First-principles data

compound & space group & case & method & remark & result \\
\hline
rhombohedral Ga$_4$Se$_3$S & R3m, no. 160 & +1.6% biaxial strain in the (0001) plane & BLYP+D3(BJ) & - & strain-induced change in total energy 4.375 meV per atom; average of the two in-plane principal stresses (tension taken as positive) 1.673 GPa \\
orthorhombic KSrVO$_3$ & Cmce, no. 64 & - & PBE+U & - & volume 17.2 A^3/atom \\
monoclinic ZrTa$_7$C$_8$ & P2/m, no. 10 & at 5 GPa & r2SCAN & - & maximum first-shell Ta–neighbour separation r$_{max}$ 2.242 Å; (V − V$_0$)/V$_0$ -1.484 % \\
tetragonal CeRuPO & P4/nmm, no. 129 & at 20 GPa & MACE-MPA-0 (machine-learned potential) & - & volume 14.2 A^3/atom \\
Ti2MoNiSi4 & Pm & +6.75% shear strain between [010] and [001] & PBEsol & - & average nearest-neighbour interatomic distance 2.330 Å; shortest Ti–neighbor distance in the first coordination shell 2.427 Å; maximum first-shell Ti–neighbour separation r$_{max}$ 2.831 Å \\
zinc-blende SiGe & F-43m & - & revPBE & doubtful: it includes the strain energy of another functional's geometry & relative energy vs. the Cm polymorph 8.69 meV per atom \\
rhombohedral Lu$_4$IrAuAg$_2$ & R$\bar{3}$m, no. 166 & - & PBEsol & - & E$_f$ -0.68 eV per atom \\
trigonal LaNdO$_3$ & P3m1, no. 156 & +1.6% biaxial strain in the (0001) plane & LDA & - & lattice constant a 3.866 Å; unit-cell parameter c 5.801 Å; ρ 7.324 g cm⁻³; average nearest-neighbour interatomic distance 2.353 Å; shortest O–neighbor distance in the first coordination shell 2.261 Å; maximum first-shell O–neighbour separation r$_{max}$ 3.039 Å \\
tetragonal Hf$_2$ZrTiO$_8$ & P$\bar{4}$2m, no. 111 & +1.2% biaxial strain in the (001) plane & r2SCAN & - & lattice constant a 5.099 Å; unit-cell parameter c 5.018 Å; ρ 7.941 g cm⁻³; average nearest-neighbour interatomic distance 2.001 Å; shortest Zr–neighbor distance in the first coordination shell 2.096 Å; maximum first-shell Zr–neighbour separation r$_{max}$ 2.358 Å \\
orthorhombic MnFeCoNi & Cmmm, no. 65 & at 1.5 GPa & LDA & doubtful & near-Fermi-level density of states (DOS, window half-width ≈ 0.2 eV) 1.621 states/eV per atom; spin polarization ratio near the Fermi energy 12.13 %; largest on-site spin moment 1.284 μ_B \\
BiGe$_2$SbS$_5$ & - & freestanding sheet, +2.25% biaxial strain in its plane & PBEsol & doubtful & electron affinity χ 5.34 eV \\
HfWN2 & P-6 & +1.5% biaxial strain in the (0001) plane & PBE & - & volume 11.9 A^3/atom \\
rhombohedral ScInN$_2$ & R$\bar{3}$m, no. 166 & +2.4% biaxial strain in the (0001) plane, other dimensions held & PBEsol & - & average of the two in-plane principal stresses (tension taken as positive) 10.68 GPa \\
WVS2Se2 & P3m1 & -2% biaxial strain in the (0001) plane & PBE+D3(BJ) & - & lattice constant a 3.151 Å; unit-cell parameter c 12.32 Å; ρ 7.158 g cm⁻³; average nearest-neighbour interatomic distance 2.405 Å; shortest W–neighbor distance in the first coordination shell 2.397 Å; maximum first-shell W–neighbour separation r$_{max}$ 2.522 Å \\
monoclinic SnGe$_3$Se$_4$ & Pm, no. 6 & - & vdW-DF-cx & - & volume 24.5 A^3/atom \\
tetragonal VTiCN & P4/mmm, no. 123 & +2% uniaxial strain along [001], other dimensions held & r2SCAN & - & near-Fermi-level density of states (DOS, window half-width ≈ 0.2 eV) 0.534 states/eV per atom; ⟨v$_F$⟩ 4.939 10⁵ m/s \\